Computed values

Calculations on Mg(ClO2)2 (C2/m) with r²SCAN, of the electrons alone yield an optical birefringence of 0.345 and a n of 1.681. Calculations on Ba2ReO5(CN) (P4mm) with r²SCAN, of the electrons alone, at long wavelengths yield an optical birefringence of 0.072 and a n of 1.867. Calculations on ZnBeBr7Cl (C2/c) with r²SCAN, of the electrons alone, at long wavelengths yield an optical birefringence of 0.900 and a n of 2.027. With HSE06, of the electrons alone, at long wavelengths, we obtain for SbPO4 (Cm) an optical birefringence of 0.191 and a n of 1.776. Calculations on Na2PdS2 (Cmc21) with r²SCAN, of the electrons alone yield an optical birefringence of 0.909. With r²SCAN, of the electrons alone, at long wavelengths, we obtain for NaTl3Se4 (I422) an optical birefringence of 0.428 and a n of 3.154. Calculations on NaGeP (R3m) with r²SCAN, of the electrons alone, at long wavelengths yield an optical birefringence of 0.710 and a n of 3.001. With r²SCAN, of the electrons alone, at long wavelengths, we obtain for Sr4As2O (I4/mmm) an optical birefringence of 0.091 and a n of 2.590.